| Formula | Symmetry | Case | Functional | Computed VBM–CBM gap [eV] |
|---|---|---|---|---|
| Al2SnC | R-3m, no. 166 | lattice fixed to that of GaAl2C | hybrid DFT (HSE06) | 0.0 |
| K4Cd4As2BiSb | I4mm, no. 107 | -3.6% (110) biaxial strain | hybrid DFT (HSE06) | 0.5 |